DFT results

C40 CrSi2 in P6222, (0001) surface, 10.5 Å film
functional: rSCAN
electron work function: 4.29 eV
experiment: CrSi2 (P6222): work function 3.9 eV (approximate mid-value of reported values)

orthorhombic CuSn3O4 in Amm2, No. 38
functional: r2SCAN+SOC
average DOS within approximately ±0.2 eV of the Fermi level: 0.220 states/eV per atom

orthorhombic BiZr2Sc(010) surface in Cmcm, No. 63, thickness t = 10.4 Å
functional: DFT (r2SCAN)
electron work function: 2.94 eV

KAsF6 in C2/m, (001) surface, 8.4 Å film
functional: hybrid DFT (HSE06)
E_vac − E_CBM: 3.12 eV

orthorhombic SnSiO4(010) surface in Cmmm, No. 65, thickness t = 12.9 Å
functional: DFT (r2SCAN)
ionization potential (IP): 7.56 eV

InAl2As2Sb in I-4m2, (100) surface, 6.3 Å film
functional: DFT-PBEsol
remark: doubtful
electron work function: 4.90 eV

tetragonal CuAu2Sc3 in P4/mmm, No. 123
functional: HSE12
average DOS within approximately ±0.2 eV of the Fermi level: 0.453 states/eV per atom

tetragonal Zn2NbMg in P4/mmm, No. 123
functional: DFT (r2SCAN)
calculated bandgap energy: 0.00 eV

CuPtSb in F-43m
functional: hybrid DFT (HSE06)
average DOS within approximately ±0.2 eV of the Fermi level: 0.365 states/eV per atom
average band velocity magnitude at EF: 11.22 10⁵ m/s

tetragonal Al3InSc12 in P4/mmm, No. 123
functional: GAM
average DOS within approximately ±0.4 eV of the Fermi level: 1.353 states/eV per atom

trigonal BiIn2NiPd(11-20) surface in P3m1, No. 156, thickness t = 6.7 Å
functional: hybrid DFT (HSE06)
calculated bandgap energy: 0.00 eV

monoclinic Ru16IrCo in C2/m, No. 12
functional: DFT (r2SCAN)
D_calc: 12.80 g/cc
mean NN distance: 2.646 Å
a-axis lattice constant: 8.858 Å
unit-cell parameter b: 8.011 Å
unit cell dimension c: 7.554 Å
angle between the a and c axes of the conventional cell: 115.3 degrees